Simulation summary

Compound	System	Functional	Result
clean Pt(111)	ordered monolayer of the carboxylic acid C7H6O2 (R-COOH → RCOO* + ½ H2, R = phenyl), molecules packed at 5 per nm², 2 to a cell	rev-vdW-DF2	number of adsorbate–surface bonds averaged over the molecules 2 per molecule; average adsorbate–substrate bond length d(O–Pt) 2.12 angstrom
wurtzite ZnO, clean (10-10) surface	ordered monolayer of the phosphonic acid C12H11O3P (R-PO(OH)2 → RPO3H* + H*, R = biphenyl-4-yl, H* on a surface anion), molecules packed at 2.98 per nm², 1 to a cell	rev-vdW-DF2	number of adsorbate–surface bonds averaged over the molecules 2 per molecule; average adsorbate–substrate bond length d(O–Zn) 1.96 angstrom